| compound | symmetry | functional | result |
|---|---|---|---|
| trigonal In4Al2AsSb5 | P3m1 | HSE06 | mean atomic volume 32.0 Å³/atom |
| cubic VCo2Al | Fm-3m | PBEsol+DMFT | max. long-lived d moment (PM state) 0.573 μB; largest equal-time local magnetic moment of any d shell 1.852 μB; quasiparticle mass enhancement 1/Z 2.006 |